Compound & Symmetry & Method & Result \\
\hline
NdNiAl & P-62m & r²SCAN & mean on-site force constant Φ$_{ii}$ of Nd 98 N/m; mean on-site force constant Φ$_{ii}$ of Ni 63 N/m; mean on-site force constant Φ$_{ii}$ of Al 96 N/m \\
HAsTeO$_5$ & P2$_1$/c & r2SCAN+rVV10 & mean on-site force constant Φ$_{ii}$ of H 194 N/m; mean on-site force constant Φ$_{ii}$ of As 761 N/m; mean on-site force constant Φ$_{ii}$ of Te 366 N/m; mean on-site force constant Φ$_{ii}$ of O 275 N/m \\
o-SiP$_2$ & Pnma & r2SCAN+rVV10 & mean on-site force constant Φ$_{ii}$ of Si 254 N/m; mean on-site force constant Φ$_{ii}$ of P 193 N/m \\
BiMgRuO6 & P-31c & r²SCAN & mean on-site force constant Φ$_{ii}$ of Bi 384 N/m; mean on-site force constant Φ$_{ii}$ of Mg 91 N/m; mean on-site force constant Φ$_{ii}$ of Ru 569 N/m; mean on-site force constant Φ$_{ii}$ of O 193 N/m \\